{"compound": "SnGaCu", "space_group": "F-43m", "method": "HSE06", "mean density of states in a window of roughly ±0.2 eV centred on E_F [states/eV per atom]": 0.298, "⟨v_F⟩ [10⁵ m/s]": 13.76}
{"compound": "Sn5Ge2Si3", "space_group": "Imm2", "method": "BEEF-vdW", "mean density of states in a window of roughly ±0.2 eV centred on E_F [states/eV per atom]": 0.130}
{"compound": "W3Mo", "space_group": "Immm", "system": "+2% biaxial strain in the (010) plane, other dimensions held", "method": "HSEsol", "mean density of states in a window of roughly ±0.2 eV centred on E_F [states/eV per atom]": 0.347, "⟨v_F⟩ [10⁵ m/s]": 8.403, "strain energy per atom [meV/atom]": 28.56, "mean in-plane normal stress in the tension-positive convention [GPa]": 14.15}
{"compound": "In2NAs", "space_group": "P-4m2", "system": "-0.8% biaxial strain in the (001) plane", "method": "SCAN", "mean density of states in a window of roughly ±0.2 eV centred on E_F [states/eV per atom]": 0.171, "⟨v_F⟩ [10⁵ m/s]": 2.905}
{"compound": "Hf2TaNbC4", "space_group": "P2/m", "method": "optB86b-vdW", "mean density of states in a window of roughly ±0.2 eV centred on E_F [states/eV per atom]": 0.312}
{"compound": "CdPd5As", "space_group": "P4/mmm", "system": "on the lattice of Pd5InAs", "method": "r2SCAN", "mean density of states in a window of roughly ±0.2 eV centred on E_F [states/eV per atom]": 0.306}
{"compound": "Ti3HfCN3", "space_group": "Pm-3m", "system": "on the lattice of HfZr3CN3", "method": "r2SCAN", "mean density of states in a window of roughly ±0.2 eV centred on E_F [states/eV per atom]": 0.452}
{"compound": "Zr2VC2N", "space_group": "P-3m1", "method": "OFR2", "mean density of states in a window of roughly ±0.2 eV centred on E_F [states/eV per atom]": 0.230}